Simulation summary

With GGA-PBEsol, we obtain for the point defect Zr$_\text{Au}$ (q = 0) (next to 5 Au, 1 Sc and 4 Zr) in monoclinic ScZr$_2$Au$_6$ (C2/m) (27 atoms/cell) a density of states within about 0.4 eV of the Fermi level of 0.565 states/eV per atom.

Calculations on the (110) surface of ZnGeN2 (I-42d) (8.0 Å film) with r2SCAN meta-GGA yield a surface energy of 1.95 J/m².

Calculations on the point defect As$_\text{Sb}$ (5-fold site) in orthorhombic Sr$_2$Rh$_4$BiSb$_3$ (C222) (1/9 substitution) with HSE06 hybrid DFT yield a density of states within about 0.4 eV of the Fermi level of 0.470 states/eV per atom.

With r2SCAN meta-GGA, we obtain for the (10-10) surface of Sc2HfZn6 (P6/mmm) (12.9 Å film) a work function of 4.29 eV.

With PBEsol+DMFT, we obtain for Ba-site W (W_Ba) in Ba2LaRuO6 (R-3) (1 in every 8 substituted) (remark: not the ground state) a largest lasting moment of a d shell in the paramagnet of 1.754 μB and a largest instantaneous moment of a d shell of 2.124 μB.

With HSE12s, we obtain for the point defect Al$_\text{In}$ in tetragonal BaAg$_3$In$_4$ (P4/mmm) (6.25% Al doping) a density of states within about 0.4 eV of the Fermi level of 0.402 states/eV per atom.

Calculations on the (11$\bar{2}$0) facet of hexagonal La$_2$PdAgGe$_2$ (P$\bar{6}$m2) (11.0 Å thick film) with r2SCAN meta-GGA yield a surface energy of 1.23 J/m².

With HSEsol, we obtain for the (110) facet of monoclinic HgPb$_2$Br$_4$ (C2/m) (8.4 Å thick film) a computed band gap of 3.22 eV.